Relaxed structures from a DFT study of these cases:
- bis(diethylamino)silane adsorbed on a full inhibitor layer of butanethiol (bound by BuSH → C4H9S* + ½ H2; 6.1 per nm²) on bare Cu(111)
- the reaction SiH2(NEt2)2 → C8H21N2Si* + H* (by C-H scission; SiH2(NEt2)2 = bis(diethylamino)silane) at a full inhibitor layer of butanethiol (bound by BuSH → C4H9S* + ½ H2; 6.1 per nm²) on bare Cu(111)
- the reaction [C4H9S]* + SiH2(NEt2)2 → NEt2* + [C4H9S]SiH2(NEt2) (SiH2(NEt2)2 = bis(diethylamino)silane) at a full inhibitor layer of butanethiol (bound by BuSH → C4H9S* + ½ H2; 6.1 per nm²) on bare Cu(111)
- the reaction SiH2(NEt2)2 → SiH(NEt2)2* + H* (SiH2(NEt2)2 = bis(diethylamino)silane) at a full inhibitor layer of butanethiol (bound by BuSH → C4H9S* + ½ H2; 6.1 per nm²) on bare Cu(111)
- bis(diethylamino)silane adsorbed on a full inhibitor layer of butanethiol (bound by BuSH → C4H9S* + ½ H2; 6.1 per nm²), less one molecule per cell, on bare Cu(111)
- the reaction SiH2(NEt2)2 → C8H21N2Si* + H* (by C-H scission; SiH2(NEt2)2 = bis(diethylamino)silane) at a full inhibitor layer of butanethiol (bound by BuSH → C4H9S* + ½ H2; 6.1 per nm²), less one molecule per cell, on bare Cu(111)
- the reaction [C4H9S]* + SiH2(NEt2)2 → NEt2* + [C4H9S]SiH2(NEt2) (SiH2(NEt2)2 = bis(diethylamino)silane) at a full inhibitor layer of butanethiol (bound by BuSH → C4H9S* + ½ H2; 6.1 per nm²), less one molecule per cell, on bare Cu(111)

They can include metastable forms and reference structures, such as a clean host or a free molecule. Learned potentials proposed many of the starting structures, and made any amorphous part.

A slab (C44Cu108H103N2S9Si), relaxed in r2SCAN+rVV10 with the first 54 atoms held:
267
Lattice="13.0813 0 0 -6.5407 11.3288 0 0 0 32.5" pbc="T T F"
Cu 2.907 0 6
Cu 7.267 0 6
Cu 11.628 0 6
Cu 0.727 1.259 6
Cu 5.087 1.259 6
Cu 9.448 1.259 6
Cu -1.454 2.518 6
Cu 2.907 2.518 6
Cu 7.267 2.518 6
Cu 0.727 3.776 6
Cu 5.087 3.776 6
Cu 9.448 3.776 6
Cu -1.454 5.035 6
Cu 2.907 5.035 6
Cu 7.267 5.035 6
Cu -3.634 6.294 6
Cu 0.727 6.294 6
Cu 5.087 6.294 6
Cu -1.454 7.553 6
Cu 2.907 7.553 6
Cu 7.267 7.553 6
Cu -3.634 8.811 6
Cu 0.727 8.811 6
Cu 5.087 8.811 6
Cu -5.814 10.07 6
Cu -1.453 10.07 6
Cu 2.907 10.07 6
Cu 1.454 0 8.056
Cu 5.814 0 8.056
Cu 10.174 0 8.056
Cu -0.727 1.259 8.056
Cu 3.634 1.259 8.056
Cu 7.994 1.259 8.056
Cu 1.454 2.518 8.056
Cu 5.814 2.518 8.056
Cu 10.174 2.518 8.056
Cu -0.727 3.776 8.056
Cu 3.634 3.776 8.056
Cu 7.994 3.776 8.056
Cu -2.907 5.035 8.056
Cu 1.454 5.035 8.056
Cu 5.814 5.035 8.056
Cu -0.727 6.294 8.056
Cu 3.634 6.294 8.056
Cu 7.994 6.294 8.056
Cu -2.907 7.553 8.056
Cu 1.454 7.553 8.056
Cu 5.814 7.553 8.056
Cu -5.087 8.811 8.056
Cu -0.727 8.811 8.056
Cu 3.634 8.811 8.056
Cu -2.907 10.07 8.056
Cu 1.454 10.07 8.056
Cu 5.814 10.07 8.056
Cu 2.165 1.248 10.134
Cu 6.525 1.249 10.133
Cu 10.886 1.249 10.133
Cu -0.004 2.516 10.094
Cu 4.356 2.516 10.093
Cu 8.717 2.516 10.092
Cu 2.178 3.756 10.094
Cu 6.539 3.756 10.092
Cu 10.899 3.757 10.095
Cu -0.015 5.025 10.133
Cu 4.346 5.025 10.131
Cu 8.708 5.025 10.131
Cu -2.184 6.292 10.093
Cu 2.176 6.292 10.092
Cu 6.537 6.293 10.09
Cu -0.002 7.533 10.096
Cu 4.358 7.534 10.094
Cu 8.719 7.533 10.095
Cu -2.195 8.801 10.134
Cu 2.164 8.802 10.133
Cu 6.525 8.802 10.134
Cu -4.365 10.068 10.094
Cu -0.005 10.068 10.094
Cu 4.356 10.069 10.093
Cu -2.183 11.309 10.095
Cu 2.177 11.31 10.094
Cu 6.538 11.31 10.095
Cu 0.732 1.253 12.148
Cu 5.092 1.252 12.147
Cu 9.453 1.254 12.146
Cu -1.446 2.558 12.147
Cu 2.916 2.557 12.147
Cu 7.275 2.558 12.145
Cu 0.736 3.721 12.145
Cu 5.096 3.721 12.143
Cu 9.454 3.723 12.145
Cu -1.446 5.028 12.147
Cu 2.913 5.028 12.142
Cu 7.273 5.029 12.139
Cu -3.627 6.333 12.147
Cu 0.736 6.334 12.147
Cu 5.096 6.334 12.145
Cu -1.448 7.497 12.145
Cu 2.915 7.496 12.142
Cu 7.274 7.497 12.143
Cu -3.629 8.804 12.148
Cu 0.733 8.805 12.15
Cu 5.09 8.806 12.148
Cu -5.808 10.111 12.147
Cu -1.447 10.11 12.148
Cu 2.914 10.113 12.145
Cu -3.627 11.274 12.146
Cu 0.733 11.275 12.145
Cu 5.093 11.276 12.145
S 3.57 1.249 13.919
S 12.296 1.249 13.918
S 7.932 1.251 13.915
S 1.393 5.024 13.912
S 5.756 5.025 13.909
S 10.122 5.026 13.917
S -0.786 8.801 13.916
S 3.554 8.802 13.912
S 7.927 8.799 13.913
H 9.733 2.128 15.249
H 3.188 4.123 15.24
H 7.559 4.13 15.229
H 3.205 5.893 15.237
H 7.566 5.9 15.232
H 5.352 7.919 15.249
H 1.002 0.354 15.26
H 5.366 0.357 15.253
H 9.724 0.357 15.252
H 1.01 2.124 15.261
H 5.367 2.127 15.257
H -1.165 4.135 15.253
C 2.564 5.014 15.345
C 6.93 5.018 15.338
H -1.158 5.905 15.251
H -3.367 7.915 15.263
H 0.992 7.927 15.285
H -3.382 9.686 15.276
H 0.978 9.697 15.286
H 5.342 9.689 15.255
C 0.373 1.242 15.363
C 4.733 1.242 15.36
C 9.095 1.246 15.354
C -1.795 5.023 15.357
C -4.009 8.794 15.366
C 0.35 8.807 15.378
C 4.713 8.8 15.354
C 1.787 5.023 16.647
C 6.153 5.017 16.64
C 3.923 8.792 16.649
H 3.293 0.364 16.689
H 7.647 0.381 16.682
H 11.996 0.377 16.679
C -0.416 1.245 16.659
C 3.951 1.241 16.66
C 8.31 1.254 16.652
H -1.068 2.127 16.685
H 3.288 2.114 16.686
H 7.652 2.13 16.672
H 5.483 4.15 16.663
H 1.109 4.16 16.673
H 9.838 4.155 16.68
C -2.579 5.027 16.655
H -3.236 5.905 16.679
H 1.144 5.911 16.681
H 5.503 5.9 16.677
H -1.109 7.914 16.674
H 3.281 7.904 16.678
H 7.623 7.894 16.668
C -4.81 8.778 16.655
C -0.462 8.8 16.659
H -5.483 9.644 16.676
H -1.138 9.663 16.664
H 3.245 9.654 16.666
H 5.522 2.115 17.843
H 9.879 2.124 17.842
H 3.334 4.11 17.833
H 7.72 4.124 17.815
H 3.373 5.857 17.841
H 7.72 5.87 17.846
H 5.455 9.712 17.849
H 1.132 0.353 17.86
H 5.513 0.369 17.858
H 9.86 0.378 17.862
C 0.479 1.232 17.895
C 4.856 1.246 17.889
C 9.208 1.259 17.885
H 1.148 2.1 17.867
H -1.027 4.147 17.859
C -1.683 5.024 17.89
C 2.693 4.998 17.874
C 7.059 4.996 17.866
H -1.016 5.893 17.858
H -3.247 7.926 17.866
H 1.079 7.963 17.913
H 5.497 7.965 17.867
C -3.926 8.786 17.898
C 0.401 8.825 17.918
C 4.815 8.823 17.886
H -3.282 9.672 17.878
H 1.047 9.71 17.898
C -0.313 1.235 19.197
C 4.078 1.263 19.199
C 8.421 1.284 19.188
H 5.631 4.087 19.224
H 1.231 4.155 19.243
C -2.475 5.029 19.191
C 1.911 5.011 19.18
C 6.275 4.97 19.17
C -4.726 8.762 19.194
C -0.433 8.822 19.193
C 4.011 8.816 19.178
H -1.106 9.684 19.225
H 3.318 9.662 19.215
H 3.424 0.39 19.28
H 7.762 0.413 19.268
H 12.116 0.359 19.264
H -0.95 2.121 19.269
H 3.446 2.152 19.273
H 7.79 2.175 19.251
H 9.957 4.151 19.261
H 5.629 5.85 19.259
H -3.115 5.914 19.261
H 1.304 5.917 19.265
H -1.053 7.922 19.258
H 3.415 7.902 19.262
H 7.73 7.866 19.257
H -5.39 9.628 19.264
H 2.577 4.973 20.044
H 6.938 4.955 20.038
H 0.348 1.227 20.066
H 4.75 1.259 20.06
H 9.084 1.279 20.056
H -1.815 5.026 20.062
H -4.069 8.771 20.068
H 0.194 8.855 20.085
H 4.653 8.876 20.059
H 1.963 7.976 21.12
H 1.839 10.137 21.273
H 5.116 6.925 21.38
H 4.705 4.458 21.54
H 0.307 6.173 21.54
H 6.777 8.714 21.694
H 2.741 6.565 21.789
C 2.043 7.371 22.031
H 3.333 10.637 22.066
H 6.543 6.316 22.203
C 2.265 10.473 22.22
C 5.675 6.976 22.327
C 0.681 6.774 22.373
H 8.339 0.102 22.463
C 4.3 4.204 22.522
H 3.223 4.386 22.504
C 6.163 8.399 22.54
H -0.06 7.55 22.577
H 5.328 9.098 22.623
H 4.459 3.135 22.682
N 2.641 8.168 23.093
H 0.751 6.134 23.254
C 2.028 9.466 23.34
N 4.883 6.463 23.441
H 6.761 8.472 23.45
H 0.948 9.363 23.512
C 4.968 5.02 23.626
H 6.028 4.738 23.693
Si 3.694 7.419 24.229
H 2.445 9.863 24.269
H 4.516 4.767 24.587
H 4.225 8.561 25.02
H 3.056 6.452 25.17

A slab (C44Cu108H103N2S9Si), relaxed in r2SCAN+rVV10 with the first 54 atoms held:
267
Lattice="13.0813 0 0 -6.5407 11.3288 0 0 0 32.5" pbc="T T F"
Cu 2.907 0 6
Cu 7.267 0 6
Cu 11.628 0 6
Cu 0.727 1.259 6
Cu 5.087 1.259 6
Cu 9.448 1.259 6
Cu -1.454 2.518 6
Cu 2.907 2.518 6
Cu 7.267 2.518 6
Cu 0.727 3.776 6
Cu 5.087 3.776 6
Cu 9.448 3.776 6
Cu -1.454 5.035 6
Cu 2.907 5.035 6
Cu 7.267 5.035 6
Cu -3.634 6.294 6
Cu 0.727 6.294 6
Cu 5.087 6.294 6
Cu -1.454 7.553 6
Cu 2.907 7.553 6
Cu 7.267 7.553 6
Cu -3.634 8.811 6
Cu 0.727 8.811 6
Cu 5.087 8.811 6
Cu -5.814 10.07 6
Cu -1.453 10.07 6
Cu 2.907 10.07 6
Cu 1.454 0 8.056
Cu 5.814 0 8.056
Cu 10.174 0 8.056
Cu -0.727 1.259 8.056
Cu 3.634 1.259 8.056
Cu 7.994 1.259 8.056
Cu 1.454 2.518 8.056
Cu 5.814 2.518 8.056
Cu 10.174 2.518 8.056
Cu -0.727 3.776 8.056
Cu 3.634 3.776 8.056
Cu 7.994 3.776 8.056
Cu -2.907 5.035 8.056
Cu 1.454 5.035 8.056
Cu 5.814 5.035 8.056
Cu -0.727 6.294 8.056
Cu 3.634 6.294 8.056
Cu 7.994 6.294 8.056
Cu -2.907 7.553 8.056
Cu 1.454 7.553 8.056
Cu 5.814 7.553 8.056
Cu -5.087 8.811 8.056
Cu -0.727 8.811 8.056
Cu 3.634 8.811 8.056
Cu -2.907 10.07 8.056
Cu 1.454 10.07 8.056
Cu 5.814 10.07 8.056
Cu 2.167 1.25 10.131
Cu 6.527 1.249 10.131
Cu 10.888 1.25 10.132
Cu -0.002 2.517 10.092
Cu 4.358 2.516 10.091
Cu 8.719 2.517 10.091
Cu 2.18 3.757 10.093
Cu 6.54 3.757 10.091
Cu 10.901 3.757 10.092
Cu -0.012 5.026 10.131
Cu 4.348 5.025 10.13
Cu 8.709 5.025 10.13
Cu -2.182 6.292 10.09
Cu 2.178 6.293 10.091
Cu 6.539 6.293 10.089
Cu 0 7.534 10.093
Cu 4.36 7.534 10.092
Cu 8.72 7.534 10.093
Cu -2.194 8.802 10.132
Cu 2.167 8.802 10.131
Cu 6.527 8.802 10.132
Cu -4.363 10.069 10.091
Cu -0.002 10.069 10.092
Cu 4.358 10.069 10.091
Cu -2.181 11.31 10.092
Cu 2.179 11.311 10.092
Cu 6.54 11.311 10.092
Cu 0.733 1.254 12.144
Cu 5.093 1.252 12.144
Cu 9.454 1.254 12.144
Cu -1.443 2.558 12.144
Cu 2.917 2.557 12.145
Cu 7.278 2.557 12.143
Cu 0.738 3.724 12.143
Cu 5.098 3.722 12.14
Cu 9.457 3.724 12.142
Cu -1.444 5.028 12.14
Cu 2.916 5.028 12.142
Cu 7.274 5.028 12.138
Cu -3.625 6.332 12.143
Cu 0.737 6.332 12.145
Cu 5.098 6.334 12.14
Cu -1.446 7.496 12.139
Cu 2.917 7.496 12.139
Cu 7.276 7.497 12.14
Cu -3.63 8.804 12.146
Cu 0.733 8.804 12.145
Cu 5.09 8.805 12.146
Cu -5.806 10.112 12.142
Cu -1.446 10.111 12.143
Cu 2.916 10.113 12.141
Cu -3.625 11.274 12.14
Cu 0.735 11.275 12.141
Cu 5.096 11.276 12.141
S 3.569 1.253 13.913
S 7.929 1.252 13.914
S 12.292 1.251 13.914
S 1.406 5.029 13.917
S 5.75 5.026 13.909
S 10.131 5.03 13.912
S -0.793 8.801 13.908
S 3.548 8.803 13.91
S 7.917 8.802 13.91
H 5.343 2.183 15.248
H 7.549 4.115 15.224
H -1.151 4.152 15.25
H -1.151 5.923 15.24
H 3.205 5.921 15.246
H 7.586 5.885 15.21
H 1.006 0.37 15.256
H 5.383 0.413 15.257
H 9.736 0.389 15.252
H 1.002 2.141 15.254
H 9.711 2.16 15.255
H 3.204 4.15 15.256
C 6.937 5.014 15.33
H -3.374 7.92 15.259
H 0.976 7.925 15.288
H 5.332 7.921 15.266
H -3.388 9.691 15.27
H 0.984 9.696 15.262
H 5.339 9.692 15.251
C 0.371 1.254 15.358
C 4.73 1.284 15.356
C 9.091 1.265 15.357
C -1.783 5.038 15.351
C 2.572 5.037 15.357
C -4.015 8.8 15.362
C 0.346 8.815 15.368
C 4.702 8.81 15.358
C 6.173 5.041 16.639
C -0.466 8.841 16.649
H -1.128 9.715 16.64
H 3.309 0.379 16.687
H 7.66 0.365 16.68
H 12.006 0.378 16.681
C -0.415 1.254 16.656
C 3.946 1.272 16.655
C 8.306 1.251 16.655
H -1.075 2.129 16.682
H 3.264 2.129 16.678
H 7.63 2.115 16.683
H 1.129 4.171 16.691
H 5.485 4.188 16.678
H 9.849 4.175 16.677
C -2.564 5.044 16.651
C 1.795 5.043 16.66
H -3.216 5.925 16.68
H 1.14 5.923 16.69
H 5.543 5.938 16.675
H 7.614 7.905 16.666
H -1.125 7.965 16.68
H 3.247 7.952 16.688
C -4.813 8.786 16.652
C 3.91 8.826 16.652
H -5.48 9.656 16.676
H 3.252 9.703 16.666
H 5.538 0.449 17.848
H 9.883 0.402 17.848
H 5.482 2.194 17.85
H 7.712 4.11 17.825
H -1 4.159 17.836
H 3.36 4.162 17.849
H 7.79 5.856 17.805
H 5.478 9.707 17.833
H 1.144 0.378 17.856
C 0.485 1.253 17.889
C 4.849 1.3 17.885
C 9.207 1.264 17.887
H 1.148 2.125 17.853
H 9.854 2.148 17.852
C -1.663 5.031 17.883
C 2.701 5.037 17.889
C 7.092 5.013 17.857
H -1.003 5.906 17.862
H 3.364 5.91 17.856
H -3.251 7.923 17.856
H 1.05 7.991 17.928
H 5.461 7.961 17.87
C -3.926 8.785 17.893
C 4.808 8.841 17.885
C 0.401 8.875 17.905
H -3.278 9.669 17.875
H 1.075 9.738 17.856
C 8.427 1.247 19.195
C -0.3 1.258 19.194
C 4.068 1.275 19.193
H 9.969 4.14 19.233
C -2.448 5.008 19.188
C 1.919 5.034 19.196
C 6.32 5.066 19.167
H 5.719 5.979 19.226
H 7.726 7.864 19.243
C -4.724 8.757 19.191
C -0.431 8.942 19.179
C 4.023 8.879 19.189
H -1.092 9.813 19.172
H 3.379 9.762 19.235
H 3.444 0.378 19.262
H 7.795 0.357 19.268
H 12.135 0.379 19.27
H -0.942 2.141 19.264
H 3.405 2.141 19.276
H 7.772 2.12 19.275
H 1.283 4.147 19.274
H 5.633 4.218 19.255
H -3.071 5.902 19.292
H 1.266 5.91 19.266
H 3.38 7.999 19.292
H -1.061 8.054 19.287
H -5.382 9.627 19.27
H 6.987 5.05 20.032
H 0.366 1.26 20.06
H 4.737 1.284 20.057
H 9.097 1.251 20.058
H -1.782 4.961 20.052
H 2.584 5.047 20.062
H -4.067 8.752 20.064
H 4.688 8.908 20.055
H 0.2 9.011 20.068
H 4.64 5.788 21.235
H 1.355 7.54 21.279
H 2.038 9.668 21.433
H 4.419 3.654 21.458
H 6.424 7.478 21.545
H -0.926 6.608 21.563
H 3.95 7.298 21.787
H 1.403 6.016 22.127
C 4.588 6.464 22.096
C 1.08 7.057 22.228
H 2.906 3.377 22.328
C 3.992 3.415 22.434
C 5.985 6.988 22.418
C -0.433 7.101 22.404
H -0.81 8.124 22.446
C 2.405 9.905 22.434
H 3.481 9.714 22.45
H 2.244 10.974 22.599
H 4.347 2.419 22.711
H 6.658 6.182 22.716
N 3.928 5.786 23.204
H 5.945 7.713 23.234
H -0.725 6.592 23.325
N 1.827 7.645 23.332
C 4.392 4.437 23.494
C 1.697 9.084 23.508
H 0.636 9.362 23.542
H 5.484 4.422 23.621
Si 2.889 6.666 24.252
H 3.973 4.134 24.457
H 2.107 9.344 24.486
H 2.235 5.6 25.065
H 3.545 7.637 25.18

A slab (C40Cu108H94N2S8Si), relaxed in r2SCAN+rVV10 with the first 54 atoms held:
253
Lattice="13.0813 0 0 -6.5407 11.3288 0 0 0 30" pbc="T T F"
Cu 2.907 0 6
Cu 7.267 0 6
Cu 11.628 0 6
Cu 0.727 1.259 6
Cu 5.087 1.259 6
Cu 9.448 1.259 6
Cu -1.454 2.518 6
Cu 2.907 2.518 6
Cu 7.267 2.518 6
Cu 0.727 3.776 6
Cu 5.087 3.776 6
Cu 9.448 3.776 6
Cu -1.454 5.035 6
Cu 2.907 5.035 6
Cu 7.267 5.035 6
Cu -3.634 6.294 6
Cu 0.727 6.294 6
Cu 5.087 6.294 6
Cu -1.454 7.553 6
Cu 2.907 7.553 6
Cu 7.267 7.553 6
Cu -3.634 8.811 6
Cu 0.727 8.811 6
Cu 5.087 8.811 6
Cu -5.814 10.07 6
Cu -1.453 10.07 6
Cu 2.907 10.07 6
Cu 1.454 0 8.056
Cu 5.814 0 8.056
Cu 10.174 0 8.056
Cu -0.727 1.259 8.056
Cu 3.634 1.259 8.056
Cu 7.994 1.259 8.056
Cu 1.454 2.518 8.056
Cu 5.814 2.518 8.056
Cu 10.174 2.518 8.056
Cu -0.727 3.776 8.056
Cu 3.634 3.776 8.056
Cu 7.994 3.776 8.056
Cu -2.907 5.035 8.056
Cu 1.454 5.035 8.056
Cu 5.814 5.035 8.056
Cu -0.727 6.294 8.056
Cu 3.634 6.294 8.056
Cu 7.994 6.294 8.056
Cu -2.907 7.553 8.056
Cu 1.454 7.553 8.056
Cu 5.814 7.553 8.056
Cu -5.087 8.811 8.056
Cu -0.727 8.811 8.056
Cu 3.634 8.811 8.056
Cu -2.907 10.07 8.056
Cu 1.454 10.07 8.056
Cu 5.814 10.07 8.056
Cu 6.529 1.244 10.134
Cu 10.885 1.246 10.138
Cu 2.169 1.25 10.137
Cu -0.014 2.502 10.074
Cu 4.359 2.525 10.116
Cu 8.72 2.521 10.108
Cu 2.183 3.747 10.087
Cu 6.528 3.744 10.105
Cu 10.892 3.754 10.113
Cu -0.041 5.024 10.091
Cu 4.361 5.023 10.101
Cu 8.72 5.02 10.113
Cu -2.186 6.297 10.1
Cu 2.181 6.299 10.087
Cu 6.527 6.3 10.101
Cu -0.012 7.543 10.079
Cu 4.359 7.521 10.114
Cu 8.717 7.535 10.092
Cu -2.193 8.802 10.139
Cu 2.168 8.799 10.134
Cu 6.529 8.804 10.136
Cu -4.36 10.066 10.094
Cu 0 10.062 10.096
Cu 4.361 10.061 10.089
Cu -2.178 11.318 10.094
Cu 2.182 11.313 10.092
Cu 6.543 11.313 10.099
Cu -1.437 2.554 12.149
Cu 0.723 3.799 12.077
Cu 2.874 5.026 12.078
Cu 7.282 5.024 12.078
Cu -3.62 6.303 12.14
Cu 0.728 6.251 12.083
Cu -3.629 8.792 12.149
Cu 5.089 8.771 12.145
Cu -5.804 10.117 12.143
Cu -1.451 10.127 12.14
Cu 2.91 10.104 12.127
Cu 5.089 11.249 12.136
Cu -3.63 11.277 12.133
Cu 0.735 11.253 12.131
Cu 0.731 1.289 12.152
Cu 5.089 1.28 12.151
Cu 9.447 1.259 12.153
Cu 2.879 2.603 12.183
Cu 7.272 2.573 12.16
Cu 5.098 3.776 12.203
Cu 9.462 3.752 12.205
Cu -1.44 5.038 12.169
Cu 5.1 6.279 12.199
Cu 2.88 7.448 12.18
Cu -1.436 7.493 12.166
Cu 7.277 7.472 12.153
Cu 0.729 8.76 12.152
S 7.88 1.237 13.901
S 12.295 1.17 13.905
S 3.562 1.273 13.895
S 3.551 8.789 13.887
S 7.91 8.79 13.902
S -0.788 8.88 13.912
S 10.218 4.948 14.032
S 5.18 5.034 14.1
H 1.395 4.048 14.736
H 7.356 5.899 14.748
H -0.945 3.672 14.764
H 7.334 4.128 14.759
H -0.36 6.193 14.787
H 2.07 5.654 14.939
C 6.77 5.022 15.041
H 0.993 0.215 15.218
H 9.571 2.28 15.248
C -1.533 4.461 15.237
H -3.334 9.573 15.243
H 1.041 9.798 15.183
H 9.74 0.516 15.251
H 5.417 0.682 15.302
C 9.026 1.338 15.35
H 5.123 2.432 15.287
H 5.171 7.683 15.26
H -3.445 7.804 15.254
C -4.02 8.729 15.349
H 5.421 9.441 15.251
C 0.338 1.076 15.374
C 4.647 1.452 15.383
H 0.956 1.976 15.358
H 0.934 8.043 15.362
C 4.672 8.652 15.351
C 0.353 8.969 15.366
C 1.714 4.777 15.491
C -0.668 5.626 15.673
H 2.575 4.353 16.012
H -2.061 4.031 16.095
H -1.272 6.304 16.284
C 0.578 5.151 16.432
C 6.479 5.035 16.53
H 12.03 0.039 16.64
C 8.242 1.265 16.646
C -4.803 8.787 16.647
C 3.873 8.776 16.633
C -0.436 9.136 16.65
H 3.338 9.735 16.632
H -0.938 10.111 16.647
H 7.678 0.325 16.678
H 3.317 0.357 16.662
C -0.471 0.969 16.652
C 3.836 1.324 16.658
H 11.878 1.784 16.691
H 3.054 2.091 16.675
H 7.495 2.067 16.672
H 7.572 7.949 16.689
H 3.102 7.997 16.661
H -1.233 8.387 16.689
H -5.413 9.697 16.666
H 5.847 4.174 16.783
H 5.885 5.923 16.778
H 8.346 4.135 17.119
H 0.316 4.303 17.077
H 0.921 5.943 17.109
H 8.361 5.881 17.149
C 7.741 5.009 17.386
H 1.2 0.268 17.822
H 9.913 0.577 17.811
H 9.69 2.31 17.849
H -3.261 7.857 17.818
H 5.573 9.392 17.806
H -3.19 9.602 17.812
H 5.508 0.711 17.871
C 0.407 1.02 17.899
C 4.695 1.444 17.915
C 9.147 1.357 17.871
H 0.917 1.989 17.937
H 5.181 2.427 17.928
H 5.203 7.69 17.936
H 0.937 8.025 17.872
C 4.742 8.683 17.884
C -3.885 8.757 17.864
C 0.44 9.002 17.891
H 1.245 9.743 17.857
H 3.653 5.841 18.141
H 2.783 4.311 18.314
H -1.021 5.894 18.632
H -2.789 5.871 18.707
C 3.387 5.049 18.847
H -1.878 4.373 18.889
C 7.404 4.984 18.871
H 6.795 4.11 19.115
C -1.88 5.438 19.128
H 3.411 0.27 19.213
H 7.871 0.267 19.247
C -0.383 0.803 19.182
C 3.896 1.25 19.197
C 8.384 1.231 19.182
H 4.313 4.565 19.164
H 6.825 5.867 19.153
H 3.104 8.268 19.244
C -4.643 8.791 19.184
C 3.949 8.954 19.156
C -0.345 9.148 19.187
H 3.544 9.969 19.158
H -0.847 10.118 19.241
H 5.678 11.151 19.189
H 11.913 1.556 19.291
H 3.113 2.007 19.297
H 7.625 2.011 19.271
H 7.764 7.937 19.269
H -1.115 8.376 19.265
H -5.247 9.698 19.269
H 0.163 3.641 19.48
H 8.297 4.951 19.498
H 1.734 6.162 19.667
H 9.051 1.312 20.043
C 2.609 5.609 20.033
H -3.96 8.766 20.037
H 4.568 8.841 20.05
H 0.26 0.869 20.063
H 4.538 1.317 20.079
H 0.307 9.059 20.059
C -1.839 5.697 20.622
H 3.223 6.345 20.566
H -1.984 6.773 20.784
Si 0.514 4.065 20.855
N 2.142 4.587 20.96
H -2.699 5.205 21.105
H 4.03 3.722 21.276
N -0.599 5.302 21.276
H 0.457 2.912 21.799
C 3.14 4.017 21.849
H -0.602 7.954 22.093
H 1.049 7.327 22.17
H 2.733 3.094 22.271
C -0.458 5.851 22.622
H 3.985 5.877 22.608
C 0.063 7.282 22.639
C 3.553 4.948 22.983
H -1.425 5.795 23.142
H 0.229 5.216 23.193
H 4.3 4.47 23.619
H 2.69 5.207 23.601
H 0.148 7.655 23.662
